First-principles data

1. RbHS (rubidium bisulfide) [P2$_{1}$/m]: HSE computed minimum direct band gap 4.193 eV